## BaZn2SnGe [I4mm]
r2SCAN results
interband ε2 at 0.5 eV: 21
interband ε2 at 0.75 eV: 15
interband ε2 at 1 eV: 19
interband ε2 at 1.25 eV: 21
interband ε2 at 1.5 eV: 25
interband ε2 at 2 eV: 23